DFT results

| compound | space group | system | theory | remark | result |
|---|---|---|---|---|---|
| amorphous In-Ga-Zn oxide (In:Ga:Zn = 4:1:1) | - | O atom (bonded to 3 In; 2.56 Å from the defect) at interstitial H (charge +1; as a hydroxyl; nearest metals In at 2.6 Å, Zn at 2.6 Å, In at 2.7 Å, In at 2.8 Å and Ga at 3.2 Å) | r2SCAN meta-GGA | not checked against measurements; a learned potential made the glass; without the cell's charged background, about 0.2 eV higher per unit of positive charge; with the core hole its sign may differ | initial-state ΔBE(O 1s) vs. the O mean in the defect-free film -0.83 eV; initial-state contribution to the O 1s binding energy shift, referenced to the same atom with no defect present 0.07 eV |
| low quartz (silica) | - | complex of an oxygen self-interstitial and a substitutional carbon impurity at the silicon site, charge -1, spin 1/2, about C1 symmetry, nucleus: Si with 5 O at 1.64 to 1.84 Å, 1.64 Å from the atom with the most spin | DD-PBE0 on HSE06 geometries | this charge is never the stable one; the isotropic part lacks core polarization | A_iso(²⁹Si) 50.5 MHz; axial spin-dipolar term b of the ²⁹Si A-tensor (A∥ = a_iso + 2b) -1.06 MHz |
| rhodium | Fm-3m | phosphorus interstitial, PH3 and H2 partial pressures of 1 bar each, compound formation neglected | r2SCAN meta-GGA | not checked against measurements | base-10 logarithm of the solid solubility of phosphorus at 100 °C in atoms per matrix atom -8.8; base-10 logarithm of the solid solubility of phosphorus at 400 °C in atoms per matrix atom -4.7; base-10 logarithm of the solid solubility of phosphorus at 800 °C in atoms per matrix atom -2.7 |
| diamond cubic silicon | - | lattice vacancy, lowest-energy structure taken separately for each charge | r2SCAN meta-GGA | the spin is unsure | lowest principal value of the elastic dipole tensor for q = -1, EF = E_VBM (positive = expansive) -24.1 eV; intermediate principal value of the force dipole tensor (elastic dipole, positive for dilation of the crystal) in the -1 charge state, EF at the valence band top -9.9 eV; largest principal value of the elastic dipole tensor in charge state -1 with the Fermi level at the VBM (positive for lattice expansion) -3.2 eV |
| (CH3)3CN-covered Si-terminated tetragonal MoSi2(112) | - | supercell area of 1.65 nm² | RPBE//rev-vdW-DF2 | not checked against measurements | adsorbate formation energy, averaged over all adsorbates at 0.6/nm², with respect to CH4(g), NH3(g) and H2(g) 3.60 eV; adsorbate formation energy, averaged over all adsorbates at 1.2/nm², with respect to CH4(g), NH3(g) and H2(g) 3.64 eV; adsorbate formation energy, averaged over all adsorbates at 1.8/nm², with respect to CH4(g), NH3(g) and H2(g) 3.74 eV; adsorbate formation energy, averaged over all adsorbates at 2.4/nm², with respect to CH4(g), NH3(g) and H2(g) 3.80 eV; adsorbate formation energy, averaged over all adsorbates at 3.0/nm², with respect to CH4(g), NH3(g) and H2(g) 4.20 eV; adsorbate formation energy, averaged over all adsorbates at 3.6/nm², with respect to CH4(g), NH3(g) and H2(g) 4.53 eV |
| m-phase ZrO2(010) film between TiN(001) contacts with 5.5 added oxygen atoms per square nanometer | - | O atom (bonded to 2 Ti at 1.99 to 2.14 Å and 2 Zr at 2.17 to 2.23 Å; 1.8 Å into the monoclinic ZrO2(010) from the electrode's outer plane) in a stack | r²SCAN ΔSCF | atoms' shifts narrowly missed their lab check; one small model of the interface; the oxide's binding energies are probably too high | O 1s BE (vs. EF, calibrated to one measured line) 530.21 eV |
| Hf(OEt)4 adsorbed on Si0.5Ge0.5(100)-(2×1), with one H on each dimer atom | - | coverage 0.41 per nm², reacted: its Hf on 1 Ge, 1 of its O on 1 Si, inserted into a surface bond, and in the surface 1 Ge-Si bond opened | r²SCAN+rVV10 | not checked against measurements; one random arrangement of the alloy; counts from the monomer, though the vapour can be largely dimers; other products may be lower | reactive adsorption energy relative to the gas-phase molecule (negative = exothermic) -0.84 eV |
| gas-phase reaction AsCl2(NH2) → AsCl2 + NH2 | - | - | ωB97M(2)//PBE0-D3(BJ) | not checked against measurements | bond-breaking enthalpy at 298 K 298.5 kJ/mol |
| gas-phase protolysis MoO2Br2 + (CH3)2NNH2 → MoO2(CH3N(CH3)NH)Br + HBr | - | - | transition-state theory with Eckart tunneling on PBE0-D3(BJ)//ωB97X-D3(BJ) | the same calculation in ωB97M-V missed its lab check on rates | log₁₀[k∞(100 °C)/(cm³ molec⁻¹ s⁻¹)] -16.4; log₁₀[k∞(200 °C)/(cm³ molec⁻¹ s⁻¹)] -16.4; log₁₀[k∞(300 °C)/(cm³ molec⁻¹ s⁻¹)] -16.3; log₁₀[k∞(400 °C)/(cm³ molec⁻¹ s⁻¹)] -16.2 |
| gas-phase proton-transfer reaction SiH2I2 + CH3OH → SiH2IOCH3 + HI | - | - | ωB97X-D3(BJ) | - | length of the first reactant's silicon–iodine bond undergoing reaction 2.41 Å; Mayer bond order of the first reactant's reacting silicon–iodine bond 1.18; Si Hirshfeld charge (first reactant) 0.24 e; r(H-O) for the reacting bond of reactant 2 0.96 Å; Mayer bond order of the second reactant's reacting hydrogen–oxygen bond 0.98 |
| ZrCp(NMe2)3 adsorbed on amorphous InGaZnO4 with 6.9 OH per nm² | - | non-dissociative adsorption, θ = 0.86 nm⁻² | HSE06-D3//r²SCAN+rVV10 | not checked against measurements; one small patch, and a learned potential made the glass; the surface is metastable, as it has a lower form; at best metastable, as a reacted form is lower in r2SCAN+rVV10 | E_slab+ads − E_slab − E_ads,free -1.42 eV |
| W(110) (clean surface) | - | inhibitor layer of pyrrole (bound by pyrrole → C4H4N* + ½ H2), surface cell area 1.48 nm² | r²SCAN+rVV10 | this method missed its lab check on layers' densities and losses; the full layer is unfavourable at 200 °C and 100 Pa | differential reaction energy per molecule between coverages of 4 and 4.7 nm⁻² -0.25 eV; differential reaction energy per molecule between coverages of 4.7 and 5.4 nm⁻² 1.19 eV |